Formula, System, Functional, Hirshfeld spin population on the dimethylamine ligand
gaseous LaCl3(NHMe2)⁻, "doublet, anion of: trichloro(dimethylamine)lanthanum", ωB97X-D3(BJ), 0.05